| Crystal | System | Functional | Remark | Bader charge of La (at the easiest hop's saddle) [e] | Bader volume of La (at the easiest hop's saddle) [Å³] | Magnetic moment of La (at the easiest hop's saddle) [μB] | Distance from La to its nearest atom (at the easiest hop's saddle) [Å] |
|---|---|---|---|---|---|---|---|
| an extra La atom in amorphous Zr41Si11N48 | relaxed from the largest voids, mean over sites | r2SCAN meta-GGA | a learned potential made the glass | 1.62 | 21.8 | 0 | 2.31 |